amorphous phase of In-Ga-Zn-O with 1:4:1 cation stoichiometry, O atom (bonded to 3 Ga; 2.67 Å from the defect) at an O vacancy (charge 0; the missing O was bonded to 3 Ga; nearest metals Ga at 1.5 Å, Ga at 1.6 Å, Ga at 2.6 Å, Ga at 3.5 Å and Zn at 3.5 Å) by r2SCAN meta-GGA (remark: not checked against measurements; a learned potential made the glass; with the core hole its sign may differ) -> initial-state chemical shift of the O 1s binding energy from its mean in the defect-free film -0.05 eV, O 1s BE shift (initial state only, same atom, defective minus pristine) -0.04 eV
amorphous In-Ga mixed oxide with a molar In-to-Ga ratio of 3:1, O atom (bonded to 3 In and 1 Ga; 3.10 Å from the defect) at interstitial H (charge +1; as a hydroxyl; nearest metals In at 2.4 Å, In at 2.6 Å, In at 2.6 Å, In at 2.8 Å and In at 2.9 Å) by r2SCAN meta-GGA (remark: not checked against measurements; a learned potential made the glass; without the cell's charged background, about 0.2 eV higher per unit of positive charge; with the core hole its sign may differ) -> initial-state chemical shift of the O 1s binding energy from its mean in the defect-free film 1.03 eV, O 1s BE shift (initial state only, same atom, defective minus pristine) 0.19 eV
amorphous phase of In-Ga-Zn-O with 3:2:1 cation stoichiometry, O atom (bonded to 2 In and 1 Ga; 3.42 Å from the defect) at interstitial H (charge -1; as a hydroxyl; nearest metals Ga at 2.4 Å, In at 2.8 Å, In at 3.0 Å, In at 3.2 Å and Ga at 3.2 Å) by r2SCAN meta-GGA (remark: not checked against measurements; a learned potential made the glass; it may ionize in a larger cell; metals trap two of the electrons, and in HSE06 such forms are almost never as stable as charge +1; includes a lasting rearrangement of the glass; without the cell's charged background, about 0.2 eV higher per unit of positive charge; with the core hole its sign may differ) -> initial-state chemical shift of the O 1s binding energy from its mean in the defect-free film -0.27 eV, O 1s BE shift (initial state only, same atom, defective minus pristine) 0.01 eV
amorphous In-Zn oxide (In:Zn = 1:2), O atom (bonded to 4 Zn; 2.85 Å from the defect) at an O vacancy with one H 2.5 Å away (charge -1; as H on metal; the missing O was bonded to 1 In and 3 Zn; the metals nearest to the vacant site are In at 1.6 Å, Zn at 1.8 Å, Zn at 1.8 Å, Zn at 2.1 Å and In at 3.4 Å) by r2SCAN meta-GGA (remark: not checked against measurements; a learned potential made the glass; it may ionize in a larger cell; metals trap two of the electrons, and in HSE06 such forms are almost never as stable as charge +1; without the cell's charged background, about 0.2 eV higher per unit of positive charge; with the core hole its sign may differ) -> initial-state chemical shift of the O 1s binding energy from its mean in the defect-free film -0.07 eV, O 1s BE shift (initial state only, same atom, defective minus pristine) -0.27 eV